DFT results

LDA predicts that the (0 0 1) surface of VIr₂Al₈ intermetallic [Immm] (5.5 Å thick film) has a N(E) within ~0.2 eV of E_F of 0.657 states/eV per atom.
HSE06 predicts that the (110) surface of Mg3Sc4Cu [P4/mmm] (6.9 Å film) has a N(E) within ~0.2 eV of E_F of 0.858 states/eV per atom.